DFT results

LDA on r²SCAN+rVV10 geometries predicts that a slab model of the orthorhombic Pca21 HfO2 (100) surface (free-standing, 8 cation layers) (bulk polarization along c, pristine surfaces) (remark: not checked against measurements) has a specific surface energy (mean of both faces) of 1.9 J m-2, an energy with respect to the bulk monoclinic (P21/c) phase of 426.1 meV per cation, a parent-crystal ΔE vs. bulk monoclinic (P21/c) of 48.6 meV per cation and a magnitude of the vacuum potential step across the slab of 0.00 eV.
LDA on r²SCAN+rVV10 geometries predicts that an m-Hf0.5Zr0.5O2 (010) slab in vacuum (P21/c, 6 cation layers) (Hf/Zr in alternate layers, double-sided adsorption, 2 HCl per side, cell area 27 Å²) (remark: not checked against measurements) has a specific surface energy (mean of both faces, relative to the crystal and free HCl at 0 K) of -0.5 J m-2, an excess energy over the bulk monoclinic (P21/c) polymorph and free HCl molecules at 0 K of -126.5 meV per cation and a ΔE per adsorbed HCl with respect to the clean film (negative when adsorption is favored) of -1.745 eV.
LDA on r²SCAN+rVV10 geometries gives a free-standing (110) film of 6 cation layers cut from tetragonal (P42/nmc) ZrO2 (indexed on a 3.6 × 3.6 × 5.2 Å cell, with 2 HF taken up on each face per 26 Å² cell) (remark: not checked against measurements) a specific surface energy (mean of both faces, relative to the crystal and free HF at 0 K) of -1.2 J m-2, an excess energy over the bulk monoclinic (P21/c) polymorph and free HF molecules at 0 K of -277.3 meV per cation, a parent-crystal ΔE vs. bulk monoclinic (P21/c) of 54.7 meV per cation and a ΔE per adsorbed HF with respect to the clean film (negative when adsorption is favored) of -2.773 eV.
LDA on r²SCAN+rVV10 geometries predicts that a freestanding anatase-phase (I41/amd) TiO2 nanosheet with (101) faces and 4 cation layers (4 adsorbed H2O per face in a 2×1 cell (39 Å²)) (remark: the same calculation in r2SCAN+rVV10 missed its lab check) has a specific surface energy (mean of both faces, relative to the crystal and free H2O at 0 K) of -1.2 J m-2 and a ΔE per adsorbed H2O with respect to the clean film (negative when adsorption is favored) of -1.201 eV.
PBEsol on r²SCAN+rVV10 geometries predicts that a substrate-free SnO2 film (tetragonal rutile, P42/mnm) with (100) orientation and 6 layers of cations (clean slab with optimized in-plane lattice vectors, areas as cleaved) (remark: not checked against measurements) has a specific surface energy (mean of both faces) of 1.2 J m-2, an energy difference ΔE relative to the bulk tetragonal rutile (P42/mnm) phase of 391.0 meV per cation and a magnitude of the vacuum potential step across the slab of 0.00 eV.